{"compound": "a-SiO₂ with a surface OH coverage of 4.1 per nm²", "system": "reaction C11H19O2* + H2 → Hthd + H* at a full inhibitor layer of 2,2,6,6-tetramethyl-3,5-heptanedione (enol) (bound by Hthd + OH* → C11H19O2* + H2O; 1.4 per nm²), surface cell area 1.45 nm², p = 10 Pa", "method": "transition-state theory on rev-vdW-DF2//r²SCAN+rVV10", "remark": "r2SCAN+rVV10 missed its lab check on layers' densities and losses; one patch of a glass that a learned potential made; the loss may only thin the layer; the reference surface relaxed to a lower form; the slab has a lower form", "log10 of the net rate per site in s⁻¹, ignoring competing reactions (150 °C)": -20.1, "log10 of the net rate per site in s⁻¹, ignoring competing reactions (250 °C)": -15.8, "log10 of the net rate per site in s⁻¹, ignoring competing reactions (350 °C)": -12.9, "log10 of the net rate per site in s⁻¹, ignoring competing reactions (450 °C)": -10.8}